DFT results

Formula  Case  Method  Remark  Initial-state O 1s binding energy relative to the average for oxygen in the defect-free film [eV]  Initial-state contribution to the O 1s binding energy shift, referenced to the same atom with no defect present [eV]
InGaZnO4 quenched into the amorphous state at 3 K ps⁻¹  O atom (bonded to 1 In and 3 Zn; 3.99 Å from the defect) at interstitial H (charge +1; as a hydroxyl; nearest metals Zn at 2.3 Å, Ga at 2.4 Å, Zn at 2.4 Å, In at 2.6 Å and Zn at 2.7 Å)  r2SCAN  not checked against measurements; a learned potential made the glass; without the cell's charged background, about 0.2 eV higher per unit of positive charge; with the core hole its sign may differ  -0.11  0.18